Calculated properties

rev-vdW-DF2 run on Ta((CH3)3CN)(N(CH3)2) adsorbed on N-terminated ε-TaN(10-11) finished: shortest bond from adsorbate Ta to surface N = 2.20 Å, shortest bond from adsorbate Ta to surface Ta = 2.77 Å, shortest bond from adsorbate N to surface Ta = 2.02 Å, longest C-C bond length within the adsorbate = 1.54 Å, longest Ta-N bond length within the adsorbate = 2.20 Å, longest C-N bond length within the adsorbate = 1.49 Å